Simulation summary

Task: estimate the DFT (PBEsol) result for a neutral Al-site vacancy (V(Al)) in RuCo2NiAl4 [P4/mmm] (32 atoms per supercell) (remark: doubtful: the average over energy may be far from the value at the Fermi level itself, and can even change the other way).
Answer: N(E) within ~0.4 eV of E_F 0.582 states/eV per atom

Task: estimate the HSE06 hybrid DFT result for a (110) film of VPd2Cu (approximately 8 Å thick).
Answer: calculated E_g 0.00 eV

Task: estimate the HSE06 hybrid DFT result for a neutral S interstitial in Mo3VS3Te5 [P1] (24-atom cell, from the pure elements) (remark: doubtful: it includes the strain energy of another functional's geometry).
Answer: defect formation enthalpy ΔH_f 0.97 eV

Q: What does DFT (PBEsol) give for a neutral Ge-site vacancy (V(Ge)) (site 4 of 11) in SnGe11 [Pm] (24 atoms per supercell) (remark: doubtful: a label or description may not fit the structure that was computed)?
A: The N(E) within ~0.4 eV of E_F is 0.221 states/eV per atom.